At the rev-vdW-DF2 level, Ti(CH3)Cp2 adsorbed on Al-terminated Al3Ti(110) shows a shortest bond from adsorbate Ti to surface Al of 2.98 Å, a shortest bond from adsorbate C to surface Al of 2.17 Å, a longest Ti-C bond length within the adsorbate of 2.40 Å, a Ti-H bond length within the adsorbate of 1.95 Å, a C-H bond length within the adsorbate of 1.14 Å and a longest C-C bond length within the adsorbate of 1.43 Å.
According to rev-vdW-DF2, Ti(C2H4)(CH3)Cl2 adsorbed on Al-terminated γ-TiAl(110) has a shortest bond from adsorbate Ti to surface Al of 2.69 Å, a shortest bond from adsorbate Ti to surface Ti of 2.71 Å, a shortest bond from adsorbate C to surface Al of 2.06 Å, a shortest bond from adsorbate Cl to surface Al of 2.36 Å, a longest Ti-C bond length within the adsorbate of 2.39 Å and a C-C bond length within the adsorbate of 1.54 Å.